{"compound": "In2MgZnSi2N6", "space_group": "P1", "system": "2 + 2 superlattice", "method": "r²SCAN+D4", "m_e* [m_0]": 0.27}
{"compound": "FeCoPtNi", "space_group": "P4/mmm", "method": "PBE", "density of electronic states g(E) within roughly 0.4 eV on either side of the Fermi level [states/eV per atom]": 0.821, "spin polarization around the Fermi energy [%]": -41.74, "largest on-site spin moment [μ_B]": 2.877}
{"compound": "Ta2SnPbS4", "space_group": "P-6m2", "system": "2 + 2 superlattice", "method": "PBEsol", "V/N [Å3/atom]": 21}
{"compound": "WRu2Co", "space_group": "P-6m2", "method": "revPBE", "density of electronic states g(E) within roughly 0.4 eV on either side of the Fermi level [states/eV per atom]": 1.146, "spin polarization around the Fermi energy [%]": -8.23, "largest on-site spin moment [μ_B]": 1.600}